When C10H16Cl2N4O8 in P-1 is calculated with r²SCAN+rVV10, the effective mass of electrons at an angle of 9° to the crystallographic b axis is 17 mₑ, the effective electron mass at 12° to the ab-plane normal is 20 mₑ and the electron effective mass at 2° from the normal to the bc plane is 34 mₑ.
When CrO₁₂V₅ in C2 is calculated with r²SCAN+U, the electron effective mass along [010] is 1.1 mₑ, the electron mass 3° off the a-axis is 1.2 mₑ and the effective electron mass at 3° to the ab-plane normal is 6.2 mₑ.